DFT results

Compound & Symmetry & Method & Result \\
\hline
CaSi(BO3)2 & R-3 & DFT-HSE06 & computed band gap E$_g$ 7.90 eV \\
Rb$_2$BiSbTe$_4$ & P2/m & r2SCAN, of the electrons alone, at long wavelengths & double refraction 1.238; refraction index 3.270 \\
zirconium triselenide & P2$_1$/m & DFT-r2SCAN & electron effective mass m* 0.32 m₀ \\
LaPd$_6$B$_2$ (lanthanum palladium boride) & P6/mmm & DFT-r2SCAN & net magnetic moment μ 0.00 μB per atom \\